{"formula": "Ba2MgPt2", "sg": "Immm", "xc": "r2SCAN", "Drude plasma frequency [eV]": 3.96, "vF,rms [×10⁵ m/s]": 5.28, "resistivity–mean free path product (ρλ) [×10⁻¹⁶ Ω m²]": 17.7, "lowest Drude plasma frequency [eV]": 3.28, "maximum Drude plasma frequency [eV]": 4.26, "product of resistivity and electron mean free path along the most favourable axis [×10⁻¹⁶ Ω m²]": 15.9}
{"formula": "trigonal Sr3RhTi2O9", "sg": "P-3m1", "xc": "r2SCAN", "magnetic moment [μ_B/atom]": 0.07}
{"formula": "monoclinic Na2NdPmTe4", "sg": "P2/m", "xc": "HSE06", "remark": "4f levels left out", "computed VBM–CBM gap [eV]": 1.71}
{"formula": "monoclinic Ba3Ce2ZrAs6", "sg": "C2/m", "xc": "r2SCAN+rVV10", "computed VBM–CBM gap [eV]": 0.48}
{"formula": "orthorhombic RbK2NaH4", "sg": "Cmcm", "xc": "r2SCAN", "hole effective mass along [010] [m0]": 3.0, "hole mass parallel to the c-axis [m0]": 8.4, "a-axis hole effective mass [m0]": 10}
{"formula": "tetragonal LiBaAgSiS4", "sg": "I-4", "xc": "r2SCAN", "occupied S 3p band center relative to the valence band maximum [eV]": -2.83}
{"formula": "monoclinic C6H20I4N2O2Pb", "sg": "P2_1/c", "xc": "r2SCAN+rVV10", "main component Vzz of the EFG tensor at O [×10²¹ V/m²]": -17.1, "oxygen electric field gradient (EFG) asymmetry parameter": 0.83, "size of the O NMR quadrupolar coupling CQ [MHz]": 10.6, "highest NQR transition frequency for O [MHz]": 2.88}
{"formula": "hexagonal Rh2(SeO3)3", "sg": "P6_3/m", "xc": "r2SCAN", "hole effective mass in the ab plane [m0]": 37, "hole mass parallel to the c-axis [m0]": 1.5}